Calculated properties

[DFT (PBEsol)] rutile TiO2 supercell (16 formula units) containing 1 interstitial H plus 1 Al substituting for Ti, most stable of the configurations considered, sp. gr. P1, a ≤ b (ideal rutile axes), single domain at 0 K, cell fixed at its stress-free shape and volume (remark: the same calculation in r2SCAN+rVV10 missed its lab check; the rutile cell can't hold a distortion that may lower it; functionals disagree over twofold along one direction; the cell is polar, so this may be a frozen ferroelectric's response; undoped rutile TiO2 comes out much too soft): lowest principal static dielectric constant = 136, middle eigenvalue of the static dielectric tensor = 214, largest eigenvalue of the static dielectric tensor = 470
[DFT-LDA] rutile polymorph of TiO2, (110) film clamped to the lattice of IrO2, space group Cmm2, the ideal rutile cell's axes a ≤ b, single domain at 0 K and fixed strain (remark: the same calculation in r2SCAN+rVV10 missed its lab check; the cell is polar, so this may be a frozen ferroelectric's response; undoped rutile TiO2 comes out much too soft): lowest principal static dielectric constant = 48.5, middle eigenvalue of the static dielectric tensor = 73.9, largest eigenvalue of the static dielectric tensor = 85.9